DFT results

monoclinic CuMg2O8V2 (#14) by r2SCAN+U => shear modulus μ 61 GPa, modulus of elasticity in tension 156 GPa
monoclinic Ge2MoO6 (#15) by r2SCAN+U => shear modulus μ 50 GPa, modulus of elasticity in tension 125 GPa
Y2Ir6B (Fm-3m) by r2SCAN meta-GGA => shear modulus μ 123 GPa, modulus of elasticity in tension 314 GPa
rhombohedral GeMo2Ni3 (#166) by r2SCAN meta-GGA => shear modulus μ 130 GPa, modulus of elasticity in tension 333 GPa
AgCdAlTe3 (Cc) by r2SCAN+rVV10 => shear modulus μ 15 GPa, modulus of elasticity in tension 42 GPa
hexagonal CsF3Ni by r2SCAN+U => shear modulus μ 11 GPa, modulus of elasticity in tension 30 GPa
orthorhombic LiSbSr (#62) by r2SCAN meta-GGA => shear modulus μ 28 GPa, modulus of elasticity in tension 66 GPa
monoclinic Al2Ca5O14Si3 (#15) by r2SCAN meta-GGA => shear modulus μ 102 GPa, modulus of elasticity in tension 256 GPa
rhombohedral H6MgZr2 (#166) by r2SCAN meta-GGA => shear modulus μ 66 GPa, modulus of elasticity in tension 162 GPa
orthorhombic RhSn3Sr3 (#44) by r2SCAN meta-GGA => shear modulus μ 19 GPa, modulus of elasticity in tension 49 GPa
rhombohedral AgCaF3 (#161) by r2SCAN meta-GGA => shear modulus μ 17 GPa, modulus of elasticity in tension 46 GPa
Sr3GeO (Pnma) by r2SCAN+rVV10 => shear modulus μ 37 GPa, modulus of elasticity in tension 89 GPa
cubic BiIn (#225) by r2SCAN+rVV10 => shear modulus μ 11 GPa, modulus of elasticity in tension 30 GPa
hexagonal Bi2ZnZr6 (#189) by r2SCAN meta-GGA => shear modulus μ 58 GPa, modulus of elasticity in tension 148 GPa